Compound  Theory  Remark  Result
abstraction reaction TiCl4 + SiCl3 → TiCl3 + SiCl4 in the gas phase  PW6B95-D3(BJ)//ωB97X-D3(BJ)  the same calculation in ωB97M-V missed its lab check on transition metals' reaction enthalpies  ΔH of reaction at 298 K -89.0 kJ mol⁻¹
the gas-phase dissociative ionization e⁻ + PCl2(NEt2) → PCl(NEt2)⁺ + Cl + 2 e⁻  PBE0-D3(BJ)//ωB97X-D3(BJ)  not checked against measurements  reaction threshold energy from thermochemistry at 0 K 9.98 eV